DFT results

- ordered ZrS1.5Te0.5 (P3m1), neutral vacancy on the Te sublattice, pure-element reservoirs, 24-atom supercell: LDA (remark: doubtful: it includes the strain energy of another functional's geometry) E_form 1.1 eV
- Mg2SSe (R3m), neutral Se-on-S antisite (site 2 of 2), 32-atom cell, from the pure elements: LDA (remark: doubtful: it includes the strain energy of another functional's geometry) E_form 0.5 eV
- ordered WSe1.25S0.75 (Cm), neutral S on the W site (site 4 of 4), pure-element reservoirs, 24-atom supercell: LDA (remark: doubtful: it includes the strain energy of another functional's geometry) E_form 4.7 eV
- TlBiSe2 (R-3m), neutral vacancy on the Tl sublattice, pure-element reservoirs, 28-atom supercell: PBE (remark: doubtful: it includes the strain energy of another functional's geometry) E_form 0.8 eV
- LaYP2O8 (I-4m2), neutral P vacancy (site 1 of 2), 36-atom cell, from the pure elements: r2SCAN E_form 13.2 eV
- ordered Sb0.5As1.5In (P-6m2), neutral In on the Sb site, pure-element reservoirs, 24-atom supercell: RPBE (remark: doubtful: it includes the strain energy of another functional's geometry) E_form -0.5 eV
- VNbC2 (R-3m), neutral vacancy on the Nb sublattice, pure-element reservoirs, 28-atom supercell: PBEsol E_form 4.8 eV
- Cu2O (P42/nnm), neutral vacancy on the Cu sublattice, (001) biaxial strain ε = +0.8%, 24-atom cell, Cu-rich limit: LDA (remark: doubtful: it includes the strain energy of another functional's geometry) E_form 0.7 eV